trigonal Ca2Au2PbBi (P3m1, #156) was studied in DFT (r2SCAN), where its heat of formation equals -0.72 eV per atom. hexagonal Ti3Mo2Si3N (P63/mcm, #193) was studied in DFT (r2SCAN), where its heat of formation equals -0.97 eV per atom. Nb2O5 (Imm2) (no spin) was studied in DFT (r2SCAN), where its heat of formation equals -2.80 eV per atom. In experiments on Nb2O5 (phase not stated), the formation enthalpy is -455.2 kcal/mol, or -2.82 eV/atom (298 K, combustion calorimetry). Within DFT (r2SCAN), hexagonal YAl3C3 (P63/mmc, #194) is found to have a heat of formation of -0.43 eV per atom. Within DFT (r2SCAN), tetragonal Ti3In4 (P4/mbm, #127) is found to have a heat of formation of -0.13 eV per atom. Within DFT (r2SCAN), Ba2HoBiO6 (R-3) is found to have a heat of formation of -2.69 eV per atom. tetragonal Mg3VPt4 (I4/mmm, #139) was studied in DFT (r2SCAN), where its heat of formation equals -0.74 eV per atom. Within DFT (r2SCAN), tetragonal CuSiBO4 (I-4, #82) is found to have a heat of formation of -2.21 eV per atom. Within DFT (PBEsol), tetragonal LaPt3Cd4 (P4/mmm, #123) is found to have a heat of formation of -0.47 eV per atom. Within hybrid DFT (HSE06), tetragonal anhydrous lithium hydroxide (P4/nmm, #129) is found to have a heat of formation of -1.61 eV per atom. Experimentally, it has a formation enthalpy of -485 kJ/mol (tetragonal). tetragonal sodium tetrafluoroaurate(III) (P4/mbm, #127) was studied in DFT (r2SCAN), where its heat of formation equals -1.90 eV per atom. Within DFT (r2SCAN), orthorhombic Ba4O3Te (Pmmm, #47) is found to have a heat of formation of -2.51 eV per atom. monoclinic Sc2Zr4O2Se9 (C2/m, #12) was studied in r2SCAN+rVV10, where its heat of formation equals -1.98 eV per atom. Within DFT (r2SCAN), tetragonal PbBiO2Cl (P4/mmm, #123) is found to have a heat of formation of -1.42 eV per atom. Within hybrid DFT (HSE06), LiLaO(OH)2 (Fmmm) is found to have a heat of formation of -2.08 eV per atom. PdPtGe2Se2 (P21) was studied in r2SCAN+rVV10, where its heat of formation equals -0.51 eV per atom. tetragonal ordered KGa0.75Al0.25SiO4 (I-4, #82) was studied in DFT (PBEsol), where its heat of formation equals -2.47 eV per atom. orthorhombic Ba2InSbSe5 (Cmc21, #36) was studied in HSE06+D3, where its heat of formation equals -1.40 eV per atom. Within DFT (r2SCAN), tetragonal MgAu2Sn2 (P-4m2, #115) is found to have a heat of formation of -0.18 eV per atom. LiAgZnS2 (P2/m) was studied in r2SCAN+rVV10, where its heat of formation equals -0.78 eV per atom. Within HSE06+D3, monoclinic SbAsO4 (P21/m, #11) is found to have a heat of formation of -1.29 eV per atom. KSnAs (P63mc) was studied in r2SCAN+rVV10, where its heat of formation equals -0.48 eV per atom. Within DFT (r2SCAN), theta-CuGa2 (P4/mmm, #123) is found to have a heat of formation of -0.08 eV per atom. Within DFT (r2SCAN), hexagonal NbOsB (P-62m, #189) is found to have a heat of formation of -0.51 eV per atom. Within DFT (r2SCAN), tetragonal SrCd7P (I4mm, #107) is found to have a heat of formation of -0.22 eV per atom. CsK2BiF6 (Pmmm) was studied in hybrid DFT (HSE06), where its heat of formation equals -2.64 eV per atom. Within DFT (PBE), tetragonal HgTh2N2 (I4/mmm, #139) is found to have a heat of formation of -1.32 eV per atom. Hg(IO3)2 (P21/c) was studied in r2SCAN+rVV10, where its heat of formation equals -0.39 eV per atom. rhombohedral Rb3Ag3P2 (R-3m, #166) was studied in DFT (r2SCAN), where its heat of formation equals -0.40 eV per atom. cubic ordered NaHg0.5Cd0.5 (Fm-3m, #225) was studied in DFT (r2SCAN), where its heat of formation equals -0.14 eV per atom. orthorhombic AsTe2O6F (Pmn21, #31) was studied in r2SCAN+D4, where its heat of formation equals -1.28 eV per atom. Within DFT (r2SCAN), rhombohedral aluminium trifluoride is found to have a heat of formation of -3.86 eV per atom. Measurements on it find a formation enthalpy of -3.863 eV/atom (298 K).